Calculated properties

We ran DFT-r2SCAN on Bi substituting for Mg in wolframite-type MgWO4 (P2/c) (1 in 4) and found that its substitution energy is 6.01 eV.
When Ga substituting for In (site 1 of 4) in In2AlAs3 (P1) (1 in 12) is calculated with DFT-r2SCAN, the substitution energy is -0.14 eV.
When a Ta$_\text{Zr}$ center (site 1 of 2) in ScHfZr$_{6}$ (#187) (1 out of 18) is calculated with DFT-PBEsol, the substitution energy is 0.56 eV.
We ran DFT-PBEsol on a Ta$_\text{W}$ center (next to 2 Ge and 8 Si) in WMoGeSi$_{3}$ (#123) (1 out of 8) and found that its substitution energy is -0.38 eV.